DFT results

CaMgSbCl [R-3m] | rVV10 (remark: without LO-TO splitting) | highest Γ-point phonon frequency 253 cm⁻¹
tetragonal Al4AsS3 [I4/mmm, #139] | PET-OMAD-S (machine-learned potential) | isotropic shear modulus μ (Hill approximation) 37.05 GPa | Young's modulus (Voigt–Reuss–Hill average) 96.38 GPa | stiffness matrix element C11 146.0 GPa | stiffness matrix element C12 48.31 GPa | stiffness matrix element C13 47.98 GPa | stiffness matrix element C33 144.6 GPa
tetragonal Ba2TaSnO6 [P4/mmm, #123] | HSE06 hybrid DFT | mean atomic volume 14.5 Å3/atom
rhombohedral BaHfSb2 [R-3m, #166] | DFT-LDA | near-Fermi-level density of states (DOS, window half-width ≈ 0.2 eV) 0.234 states/eV per atom | mean carrier speed at the Fermi energy 6.252 10⁵ m/s
tetragonal Ti4WPd3 [P4/mmm, #123] | HISS | mean atomic volume 15.6 Å3/atom
tetragonal Cu4In3AuSn4 [I-42m, #121] | DFT (PBEsol) | B0 77 GPa
trigonal HgAs2O6 [P-31m, #162] | HSE06@PBE | calculated smallest valence-to-conduction band gap at the same k-point 3.265 eV
monoclinic NbTaAl6 [C2/m, #12] | MS-B86bl (remark: doubtful: it includes the strain energy of another functional's geometry) | E_f -0.37 eV atom⁻¹